First-principles data

A Zn atom (bonded to 5 O; to 4 O without the defect; 3.27 Å from the defect) at interstitial H (charge -1; as H on metal; nearest metals Zn at 1.6 Å, In at 1.9 Å, In at 3.0 Å, Zn at 3.3 Å and Zn at 3.3 Å) in a-In–Ga–Zn–O with cation ratio In:Ga:Zn = 2:2:1 was studied in HSE06 on r2SCAN geometries (remark: such values missed their lab check; a learned potential made the glass; usually not the lowest form at this charge; includes a lasting rearrangement of the glass), where its ⁶⁷Zn quadrupolar coupling constant C_Q equals -28.2 MHz.
Within HSE06 on r2SCAN geometries, a Zn atom (bonded to 4 O at 1.91 to 2.23 Å) in a-In–Ga–Zn–O with cation ratio In:Ga:Zn = 1:1:4 (undefected host, quenched structure no. 4) (remark: such values missed their lab check; a learned potential made the glass) is found to have a ⁶⁷Zn quadrupolar coupling constant C_Q of 30.4 MHz.
Within LAK on r2SCAN geometries, a Zn atom (bonded to 5 O at 1.95 to 2.29 Å) in amorphous In-Ga-Zn oxide (In:Ga:Zn = 2:3:1) (defect-free, quenched sample 2) (remark: such values missed their lab check; a learned potential made the glass) is found to have a ⁶⁷Zn quadrupolar coupling constant C_Q of -23.2 MHz.
A Zn atom (bonded to 4 O at 1.92 to 2.03 Å) (the lower in coupling of 2 such) in low-density amorphous InGaZnO4 (5.53 g/cm³) (undefected host, quenched structure no. 2) was studied in r2SCAN with semicore states (remark: such values missed their lab check; a learned potential made the glass), where its ⁶⁷Zn quadrupolar coupling constant C_Q equals -15.6 MHz.
A Zn atom (bonded to 4 O at 1.91 to 2.00 Å) in a-In–Ga–Zn–O with cation ratio In:Ga:Zn = 2:1:2 (undefected host, quenched structure no. 1) was studied in r²SCAN (remark: such values missed their lab check; a learned potential made the glass), where its ⁶⁷Zn quadrupolar coupling constant C_Q equals -17.8 MHz and its electric field gradient asymmetry parameter equals 0.49.
Within r2SCAN with semicore states, a Zn atom (bonded to 4 O at 1.90 to 2.18 Å) in a-In–Ga–Zn–O with cation ratio In:Ga:Zn = 1:2:1 (undefected host, quenched structure no. 1) (remark: such values missed their lab check; a learned potential made the glass; the sign means little, as η is near 1) is found to have a ⁶⁷Zn quadrupolar coupling constant C_Q of 30.0 MHz.
Within HSE06 on r2SCAN geometries, a Zn atom (bonded to 5 O; to 4 O without the defect; 2.47 Å from the defect) at interstitial H (charge +1; as a hydroxyl; nearest metals Zn at 2.2 Å, Zn at 2.4 Å, Zn at 2.5 Å, Ga at 2.5 Å and In at 2.7 Å) in a-In–Ga–Zn–O with cation ratio In:Ga:Zn = 1:1:2 (remark: such values missed their lab check; a learned potential made the glass; the sign means little, as η is near 1) is found to have a ⁶⁷Zn quadrupolar coupling constant C_Q of 21.4 MHz.
Within r²SCAN, a Zn atom (bonded to 4 O; 3.78 Å from the defect) at an O vacancy (charge 0; the missing O was bonded to 1 In, 1 Ga and 2 Zn; nearest metals Ga at 1.7 Å, Zn at 1.7 Å, Zn at 1.9 Å, In at 2.8 Å and Ga at 3.5 Å) in a-In–Ga–Zn–O with cation ratio In:Ga:Zn = 1:3:6 (remark: such values missed their lab check; a learned potential made the glass) is found to have a ⁶⁷Zn quadrupolar coupling constant C_Q of 16.7 MHz and an electric field gradient asymmetry parameter of 0.22.
A Zn atom (bonded to 4 O at 1.98 to 2.03 Å) in a-In-Zn-O (cation ratio In:Zn = 1:3) (undefected host, quenched structure no. 2) was studied in HSE06 on r2SCAN geometries (remark: such values missed their lab check; a learned potential made the glass), where its ⁶⁷Zn quadrupolar coupling constant C_Q equals 16.8 MHz.
A Zn atom (bonded to 4 O; 3.38 Å from the defect) at interstitial H (charge +1; as a hydroxyl; nearest metals Ga at 2.3 Å, Zn at 2.4 Å, Ga at 3.3 Å, Zn at 3.3 Å and Zn at 3.4 Å) in amorphous In-Ga-Zn oxide (In:Ga:Zn = 1:3:2) was studied in r²SCAN (remark: such values missed their lab check; a learned potential made the glass), where its ⁶⁷Zn quadrupolar coupling constant C_Q equals -7.7 MHz and its electric field gradient asymmetry parameter equals 0.46.
A Zn atom (bonded to 4 O; 3.66 Å from the defect) at an O vacancy holding two H (charge 0; as two H on metals; the missing O was bonded to 4 Zn; nearest metals Zn at 1.7 Å, Zn at 1.8 Å, Zn at 2.8 Å, Zn at 2.9 Å and Zn at 3.7 Å) in amorphous Ga-Zn oxide (Ga:Zn = 1:5) was studied in LAK on r2SCAN geometries (remark: such values missed their lab check; a learned potential made the glass), where its ⁶⁷Zn quadrupolar coupling constant C_Q equals -16.4 MHz.
Within r²SCAN, a Zn atom (bonded to 4 O; 2.64 Å from the defect) at an O vacancy (charge 0; the missing O was bonded to 2 In and 2 Zn; nearest metals In at 1.4 Å, Zn at 2.2 Å, Zn at 2.6 Å, Zn at 2.6 Å and In at 2.7 Å) in a-In–Ga–Zn–O with cation ratio In:Ga:Zn = 5:1:6 (remark: such values missed their lab check; a learned potential made the glass) is found to have a ⁶⁷Zn quadrupolar coupling constant C_Q of 19.9 MHz and an electric field gradient asymmetry parameter of 0.37.
Within LAK on r2SCAN geometries, a Zn atom (bonded to 4 O at 1.88 to 2.08 Å) in a-In-Zn-O (cation ratio In:Zn = 2:1) (undefected host, quenched structure no. 2) (remark: such values missed their lab check; a learned potential made the glass) is found to have a ⁶⁷Zn quadrupolar coupling constant C_Q of 32.6 MHz.
A Zn atom (with a share of the trapped electrons; neighbours O at 1.93, 2.01 and 2.22 Å; nearest metal Ga at 2.37 Å; 4.56 Å from the defect) at an O vacancy holding one H (charge -1; as H on metal; the missing O was bonded to 3 In and 1 Ga; nearest metals In at 1.8 Å, In at 2.4 Å, Ga at 2.6 Å, In at 3.5 Å and In at 3.6 Å) in a-In–Ga–Zn–O with cation ratio In:Ga:Zn = 2:1:1 was studied in HSE06 on r2SCAN geometries (remark: such values missed their lab check; a learned potential made the glass; it may ionize in a larger cell; metals trap two of the electrons, and in HSE06 such forms are almost never as stable as charge +1; includes a lasting rearrangement of the glass; the sign means little, as η is near 1), where its ⁶⁷Zn quadrupolar coupling constant C_Q equals 27.8 MHz and its electric field gradient asymmetry parameter equals 0.97.
A Zn atom (bonded to 5 O; 3.97 Å from the defect) at interstitial H (charge -1; as H on metal; nearest metals In at 2.0 Å, In at 2.0 Å, In at 2.3 Å, Zn at 3.0 Å and Zn at 3.0 Å) in a-In–Ga–Zn–O with cation ratio In:Ga:Zn = 4:2:3 was studied in r²SCAN (remark: such values missed their lab check; a learned potential made the glass; usually not the lowest form at this charge; includes a lasting rearrangement of the glass), where its ⁶⁷Zn quadrupolar coupling constant C_Q equals -17.9 MHz and its electric field gradient asymmetry parameter equals 0.64.
Within HSE06 on r2SCAN geometries, a Zn atom (bonded to 5 O; 3.55 Å from the defect) at an O vacancy holding one H (charge -1; as H on metal; the missing O was bonded to 3 In and 1 Zn; nearest metals In at 1.9 Å, Zn at 2.3 Å, In at 2.3 Å, In at 2.5 Å and In at 3.7 Å) in amorphous In-Ga-Zn oxide (In:Ga:Zn = 5:1:3) (remark: such values missed their lab check; a learned potential made the glass; it may ionize in a larger cell; metals trap two of the electrons, and in HSE06 such forms are almost never as stable as charge +1) is found to have a ⁶⁷Zn quadrupolar coupling constant C_Q of 12.3 MHz.
A Zn atom (bonded to 5 O; 2.41 Å from the defect) at interstitial H (charge -1; as a hydroxyl; nearest metals Zn at 2.4 Å, Zn at 2.5 Å, Zn at 2.6 Å, Zn at 2.8 Å and Ga at 2.8 Å) in amorphous Ga-Zn oxide (Ga:Zn = 2:1) was studied in LAK on r2SCAN geometries (remark: such values missed their lab check; a learned potential made the glass; metals trap two of the electrons, and in HSE06 such forms are almost never as stable as charge +1; includes a lasting rearrangement of the glass), where its ⁶⁷Zn quadrupolar coupling constant C_Q equals 19.0 MHz.
Within HSE06 on r2SCAN geometries, a Zn atom (bonded to 4 O at 1.89 to 2.31 Å) in a-In-Zn-O (cation ratio In:Zn = 1:5) (undefected host, quenched structure no. 2) (remark: such values missed their lab check; a learned potential made the glass; the sign means little, as η is near 1) is found to have a ⁶⁷Zn quadrupolar coupling constant C_Q of 36.4 MHz.
Within r²SCAN, a Zn atom (bonded to 4 O; 3.43 Å from the defect) at interstitial H (charge -1; as a hydroxyl; nearest metals Zn at 2.5 Å, Zn at 2.5 Å, Zn at 2.6 Å, Zn at 2.6 Å and In at 2.7 Å) in a-In-Zn-O (cation ratio In:Zn = 1:2) (remark: such values missed their lab check; a learned potential made the glass; it may ionize in a larger cell; metals trap two of the electrons, and in HSE06 such forms are almost never as stable as charge +1) is found to have a ⁶⁷Zn quadrupolar coupling constant C_Q of 31.2 MHz and an electric field gradient asymmetry parameter of 0.39.
A Zn atom (bonded to 4 O; 3.00 Å from the defect) at an O vacancy (charge 0; the missing O was bonded to 3 In; nearest metals In at 1.8 Å, In at 1.9 Å, In at 2.7 Å, Zn at 3.0 Å and Zn at 3.3 Å) in a-In-Zn-O (cation ratio In:Zn = 1:1) was studied in LAK on r2SCAN geometries (remark: such values missed their lab check; a learned potential made the glass), where its ⁶⁷Zn quadrupolar coupling constant C_Q equals 24.4 MHz.
A Zn atom (bonded to 4 O; 2.43 Å from the defect) at interstitial H (charge -1; as H on metal; nearest metals In at 1.7 Å, Zn at 2.4 Å, Zn at 2.4 Å, Zn at 2.5 Å and In at 2.8 Å) in amorphous In-Ga-Zn oxide (In:Ga:Zn = 3:1:2) was studied in LAK on r2SCAN geometries (remark: such values missed their lab check; a learned potential made the glass; usually not the lowest form at this charge), where its ⁶⁷Zn quadrupolar coupling constant C_Q equals 26.8 MHz.